Computed values

Crystal, Space group, Theory, Mg–Sn nearest-neighbor distance [Å], Closest Sn–Sn contact distance [Å], Ba–Sn nearest-neighbor distance [Å]
tetragonal BaMg2Sn2, I4/mmm, r2SCAN, 2.93, 2.93, 3.76